formula; symmetry; functional; modulus of rigidity (G) [GPa]; Young modulus [GPa]; Poisson ratio (ν); mass density [g/cm^3]; bulk modulus [GPa]; elastic anisotropy index Aᵁ; lab value
ThCd3; P6_3/mmc, hexagonal; DFT-r2SCAN; 20.3; 55.7; 0.37; 9.51; 73.3; 1.0; -
hydrodresserite (BaAl2(CO3)2(OH)4·3H2O); -; r²SCAN+rVV10; 24.3; 62.5; 0.28; 2.93; 44.2; 2.6; density 2.817 g/cm³ (hydrodresserite, calculated from X-ray cell)
La3NiInS7; P63; DFT-r2SCAN; 27.8; 71.5; 0.29; 4.78; 55.6; 0.19; -
Au5In; C2/m, monoclinic; DFT-r2SCAN; 15.8; 45.7; 0.44; 16.8; 136; 0.97; -
BaAg6Se4; I4/mmm, tetragonal; DFT-r2SCAN; 14.6; 40.4; 0.38; 7.14; 56.7; 0.09; -
Al2CS; P-4m2, tetragonal; DFT-r2SCAN; 74.6; 186; 0.25; 2.68; 122; 0.85; -
SrCu2Al5; Immm; DFT-r2SCAN; 62.8; 150; 0.20; 4.07; 82.0; 0.06; -
Ru5Al4Sn; P4/mmm, tetragonal; DFT-r2SCAN; 114; 292; 0.28; 8.76; 219; 0.06; -